Simulation summary

Q: What does r²SCAN+rVV10 give for an orthorhombic Tl₃AlCl₆(010) slab (Cmc2₁)?
A: The surface energy is 0.1 J/m2.

Q: What does r²SCAN+rVV10 give for monoclinic Ca₆Bi₃O (Cc)?
A: The volume is 33 Å³/atom.

Task: estimate the r2SCAN meta-GGA result for tetragonal Na₈BeAl₄Si₇O₂₄Cl₂ (P4̄).
Answer: formation energy -2.8 eV/atom

Task: estimate the HSE06 hybrid DFT result for monoclinic CuCd₂GaS₄ (Cm).
Answer: magnetic moment 0.0 μB/atom

Q: What does HSE06 hybrid DFT give for orthorhombic Zn₃TeSe₂ (Imm2)?
A: The calculated band gap is 2.0 eV.

Task: estimate the r2SCAN meta-GGA result for trigonal MnFeGa (P3m1).
Answer: density 7.54 g/cm³, energy above competing phases 18 meV/atom, cohesive energy 3.73 eV/atom and states at Fermi level 0.25 per eV per atom

Q: What does r2SCAN meta-GGA give for CuCo2S4 (Fd-3m)?
A: The magnetic moment is 0.0 μB/atom.

Task: estimate the r²SCAN+U result for Bi3V16O32 (P1).
Answer: formation energy -2.3 eV/atom